Computed values

Task: estimate the EAM (force field) result for Fe3PtNi4 in C2/m, #12 (-4.5% biaxial strain in the (010) plane).
Answer: energy relative to the unstrained cell 27.83 meV/atom and mean in-plane stress, positive in tension -9.995 GPa

Task: estimate the PET-OMat-S (machine-learned potential) result for Li2NiIn in F-43m (remark: without LO-TO splitting).
Answer: highest zone-center phonon 403 cm-1